Si: the Si(001) surface with 1 C and 2 O added, structure b9dd57 / PBEsol / energy difference ΔE with respect to the starting configuration: -0.41 eV
Al2O3: the α-Al2O3(0001) surface with 2 Cl and 2 H added, structure e4e931 / PBEsol / energy difference ΔE with respect to the starting configuration: 0.10 eV
HfO2: monoclinic HfO2 with 3 O added, in charge state −2, structure bb3a27 / PBEsol / energy difference ΔE with respect to the starting configuration: -0.66 eV
C: diamond with 1 B and 1 S added, and 4 C removed, structure 9fc1a3 / PBEsol / energy difference ΔE with respect to the starting configuration: -0.43 eV
SiC: 4H-SiC with 1 O added, and 2 C and 1 Si removed, in charge state +2, structure 3b013c / PBEsol / energy difference ΔE with respect to the starting configuration: -2.56 eV
InAs: InAs with 4 As added, in charge state +1, structure cc106a / PBEsol / energy difference ΔE with respect to the starting configuration: -0.30 eV
In2O3: In2O3 with 3 O removed, in charge state +2, structure a92bfe / PBEsol / energy difference ΔE with respect to the starting configuration: 0.01 eV
SiO2: α-quartz with 1 N and 3 H added, in charge state +1, structure 0f9bcb / r2SCAN / energy difference ΔE with respect to the starting configuration: -6.92 eV
1L-MoSe2 after removal of 2 Se and introduction of 3 H (structure no. 43997b) / PBEsol / energy difference ΔE with respect to the starting configuration: 0.04 eV
MgO: MgO with 1 C and 2 H added, and 1 Mg removed, in charge state +2, structure cdff50 / PBEsol / energy difference ΔE with respect to the starting configuration: -6.48 eV
AlN: AlN with 1 C and 3 O added, and 1 Al and 2 N removed, in charge state −1, structure 72b102 / PBEsol / energy difference ΔE with respect to the starting configuration: -1.38 eV
MoS2: monolayer MoS2 with 1 Mo, 1 O and 2 H added, structure c6f761 / r2SCAN / energy difference ΔE with respect to the starting configuration: -2.62 eV
Ge: the Ge(001) surface with 3 O and 1 P added, structure 2a9f49 / r2SCAN / energy difference ΔE with respect to the starting configuration: -0.49 eV
Cu: the Cu(111) surface with 3 O and 3 H added, structure 75ffc4 / r2SCAN / energy difference ΔE with respect to the starting configuration: -0.12 eV